[r2SCAN+rVV10] L12 NbRu3 (space group Pm-3m), Pd substituting for Nb, 1 in 8 (remark: doubtful): energy of substitution = 2.0 eV